GGA-PBEsol predicts that Ta5Hg in P4/mmm has a density of electronic states g(E) within roughly 0.2 eV on either side of the Fermi level of 1.077 states/eV per atom.

r²SCAN predicts that Ag<sub>2</sub>CuGeS<sub>4</sub> in I-4, No. 82 (in the unit cell of Ag<sub>2</sub>CuSiS<sub>4</sub>) has a density of electronic states g(E) within roughly 0.2 eV on either side of the Fermi level of 0.700 states/eV per atom.

r²SCAN predicts that RhPt in P4/mmm, No. 123 has a density of electronic states g(E) within roughly 0.2 eV on either side of the Fermi level of 1.705 states/eV per atom and an avg. Fermi velocity v<sub>F</sub> of 3.996 10⁵ m/s.

HSE gives TaAgCo2 in P4/mmm (remark: doubtful: the average over energy may be far from the value at the Fermi level itself, and can even change the other way) a density of electronic states g(E) within roughly 0.2 eV on either side of the Fermi level of 0.113 states/eV per atom.

r2SCAN-L predicts that W<sub>3</sub>Nb in Cmcm, No. 63 has a density of electronic states g(E) within roughly 0.2 eV on either side of the Fermi level of 0.346 states/eV per atom.

BLYP gives MoReSi in P-62m, No. 189 a density of electronic states g(E) within roughly 0.2 eV on either side of the Fermi level of 0.515 states/eV per atom.

r²SCAN predicts that K3AgTe in P63/m (remark: doubtful) has a density of electronic states g(E) within roughly 0.2 eV on either side of the Fermi level of 0.428 states/eV per atom.

GGA-PBEsol predicts that SrCa<sub>2</sub>Al in P4mm, No. 99 has a density of electronic states g(E) within roughly 0.2 eV on either side of the Fermi level of 0.842 states/eV per atom, an avg. Fermi velocity v<sub>F</sub> of 3.422 10⁵ m/s, a direction-averaged ω<sub>p</sub> of 3.348 eV, an ω<sub>p</sub> (basal plane) of 3.348 eV, a c-axis unscreened plasma energy of 3.347 eV and an orientationally averaged ρλ figure of merit of 19.24 10⁻¹⁶ Ω m².

LDA predicts that Au<sub>3</sub>PtGa<sub>4</sub> in P4/mmm, No. 123 has a density of electronic states g(E) within roughly 0.2 eV on either side of the Fermi level of 0.321 states/eV per atom.

HSE12s+SOC gives Mg4PdSn in I422 (on the lattice of Mg4PdAl) a density of electronic states g(E) within roughly 0.2 eV on either side of the Fermi level of 0.356 states/eV per atom.

MS2 predicts that ordered Hf<sub>0.5</sub>Zr<sub>0.5</sub>Si in Amm2, No. 38 has a density of electronic states g(E) within roughly 0.2 eV on either side of the Fermi level of 0.252 states/eV per atom and an avg. Fermi velocity v<sub>F</sub> of 5.014 10⁵ m/s.

HSE gives CaRh<sub>2</sub>O<sub>6</sub> in P-31m, No. 162 a density of electronic states g(E) within roughly 0.2 eV on either side of the Fermi level of 0.334 states/eV per atom, a spin polarization around the Fermi energy of -100 % and a largest local spin magnetic moment μ<sub>spin</sub> of 0.865 μ_B.